Computed values

Calculations on TeSe2 [C2] (-2.25% biaxial strain in the (010) plane) with rev-vdW-DF2 yield an atomic volume of 27 Å³ per atom.
With PBEsol, we obtain for In2Al5As5Bi2 [R3m] (remark: without LO-TO splitting) a maximum zone-center phonon frequency (no LO-TO splitting) of 353 cm-1.